First-principles data

When a vacant Sr site in ZnSr<sub>2</sub>O<sub>3</sub> (space group Pnma) (Wyckoff position 4c at (0.22, 0.25, 0.95)) is calculated with r2SCAN with HSE06 band edges, the PL FWHM (300 K, electron capture, initial charge -1) is 0.57 eV.

When Gd incorporated on the Ta sublattice in B-tantalum(V) oxide (space group C2/c) is calculated with r2SCAN with HSE06 band edges (remark: further charges may be stable), the PL FWHM (300 K, electron capture, initial charge -1) is 0.72 eV.

We ran HSE on Mo incorporated on the vanadium sublattice in β-magnesium pyrovanadate (Wyckoff site 2i, x = 0.46, y = 0.15, z = 0.36) (remark: further charges may be stable) and found that its 300 K emission peak width (FWHM) for capture of a VBM hole by the 0 charge state is 0.73 eV.

When Pt in an interstitial position in cubic yttrium(III) oxide is calculated with r2SCAN with HSE06 band edges (remark: further charges may be stable), the 300 K emission peak width (FWHM) for capture of a VBM hole by the +1 charge state is 0.69 eV.

When a vacant Ba site in BaSi<sub>4</sub>O<sub>9</sub> (space group P-6c2) is calculated with r2SCAN with HSE06 band edges (remark: further charges may be stable), the PL FWHM (300 K, electron capture, initial charge -1) is 0.88 eV.

When a Zr antisite on the Ba site in barium zirconium oxide (space group R-3c) is calculated with r2SCAN with HSE06 band edges (remark: further charges may be stable), the 300 K emission peak width (FWHM) for capture of a VBM hole by the +1 charge state is 0.61 eV.

When Co incorporated on the Ga sublattice in chalcopyrite AlGaP<sub>2</sub> is calculated with r2SCAN with HSE06 band edges, the PL FWHM (300 K, electron capture, initial charge 0) is 0.24 eV.

When a Cd antisite on the Y site in CdYCsSe<sub>3</sub> (space group Cmcm) is calculated with r2SCAN+rVV10 with HSE06 band edges, the PL FWHM (300 K, electron capture, initial charge 0) is 0.50 eV.

We ran r2SCAN with HSE06 band edges on Si incorporated on the vanadium sublattice in V<sub>4</sub>Bi<sub>6</sub>CaO<sub>20</sub> (space group P-1) (Wyckoff site 2i, x = 0.34, y = 0.38, z = 0.25) (remark: further charges may be stable) and found that its PL FWHM (300 K, electron capture, initial charge 0) is 0.66 eV.

We ran r2SCAN with HSE06 band edges on Cl on O's site in Ba2Ga6O11 (space group Pnnm) (site 4g at 0.06 0.3 0) (remark: further charges may be stable) and found that its 300 K emission peak width (FWHM) for capture of a VBM hole by the -1 charge state is 0.66 eV.

When Si on Ga's site in Cu2Ga2Te3S (space group C2) is calculated with r2SCAN+rVV10 with HSE06 band edges, the 300 K emission peak width (FWHM) for capture of a VBM hole by the 0 charge state is 0.32 eV.

When Ta incorporated on the Ti sublattice in rutile titanium(IV) oxide is calculated with HSE (remark: further charges may be stable), the 300 K emission peak width (FWHM) for capture of a VBM hole by the 0 charge state is 0.61 eV.

When C on N's site in Sr2VN3 (space group C2/c) (site 4e at 0 0.55 0.25) is calculated with r2SCAN with HSE06 band edges (remark: further charges may be stable), the PL FWHM (300 K, electron capture, initial charge 0) is 0.43 eV.

When interstitial Al in Al7BN8 (space group Cm) is calculated with r2SCAN with HSE06 band edges, the PL FWHM (300 K, electron capture, initial charge +3) is 0.78 eV.

We ran r2SCAN with HSE06 band edges on Al incorporated on the Ge sublattice in scheelite zirconium orthogermanate (remark: further charges may be stable) and found that its PL FWHM (300 K, electron capture, initial charge 0) is 0.67 eV.

When Na incorporated on the Si sublattice in 3C-carborundum (space group F-43m) is calculated with r2SCAN with HSE06 band edges (remark: further charges may be stable), the 300 K emission peak width (FWHM) for capture of a VBM hole by the -1 charge state is 0.43 eV.